First-principles data

## Sc4AlInN6 [Pmmn], (010) surface, 14.2 Å film
DFT (PBE) results
surface energy: 2.5 J/m²

## (010)-oriented orthorhombic Bi1 Ga1 In2 Sb2 surface [Imm2], 4.6 Å thick film
DFT (PBEsol) results
surface energy: 0.4 J/m²

## (100)-oriented tetragonal Ge2 Ru2 Th1 surface [I4/mmm], 4.2 Å thick film
CHGNet 0.3.0 (machine-learned potential) results
surface energy: 0.9 J/m²

## (010)-oriented orthorhombic Nb2 Zr1 surface [Fmmm], 4.9 Å thick film
DFT (PBE) results
surface energy: 1.7 J/m²

## (100)-oriented orthorhombic N2 Ta1 W1 surface [Pmn2<sub>1</sub>], 4.6 Å thick film
WC results
remark: doubtful: it includes the strain energy of another functional's geometry
surface energy: 1.8 J/m²

## MoGeSi [I4mm], (110) surface, 9.3 Å film
DFT-LDA results
remark: doubtful: it includes the strain energy of another functional's geometry
surface energy: 2.2 J/m²

## (111)-oriented fcc platinum surface, 6.8 Å thick film
DFT (PBE) results
remark: doubtful: it includes the strain energy of another functional's geometry
surface energy: 1.4 J/m²
experiment: Pt (Fm-3m): mean surface energy 2.28 J/m² (at the melting point)

## (11-20)-oriented rhombohedral Ag1 Al6 surface [R-3], 11.3 Å thick film
DFT (PBEsol) results
surface energy: 1.1 J/m²

## chalcopyrite CuGaS2 [I-42d], (110) surface, 5.7 Å film
DFT (PBE) results
surface energy: 0.4 J/m²

## (11-20)-oriented trigonal Cd1 Ni1 O2 surface [P3m1], 4.9 Å thick film
DFT (PBE) results
remark: doubtful: it includes the strain energy of another functional's geometry
surface energy: 0.7 J/m²

## (100)-oriented orthorhombic S1 Se2 Zn3 surface [Cmc2<sub>1</sub>], 17.6 Å thick film
PET-OMAD-S+D3(BJ) (machine-learned potential) results
surface energy: 0.6 J/m²

## Cu2GeSe3 [Cc], (010) surface, 11.8 Å film
SCAN results
remark: doubtful: it includes the strain energy of another functional's geometry
surface energy: 0.4 J/m²

## (010)-oriented orthorhombic ordered Ta<sub>0.5</sub>Nb<sub>0.5</sub> surface [Cmmm], 9.3 Å thick film
PET-MAD-S 1.6 (machine-learned potential) results
surface energy: 2.3 J/m²

## NaHS [P21/m], (001) surface, 11.6 Å film
r2SCAN meta-GGA results
surface energy: 0.2 J/m²

## (111)-oriented cubic In1 Pd3 surface [Pm-3m], 9.1 Å thick film
r2SCAN meta-GGA results
remark: doubtful: it includes the strain energy of another functional's geometry
surface energy: 1.2 J/m²

## (10-10)-oriented rhombohedral Cu1 Ir1 Lu4 Zn2 surface [R-3m], 6.9 Å thick film
DFT (PBEsol) results
surface energy: 1.5 J/m²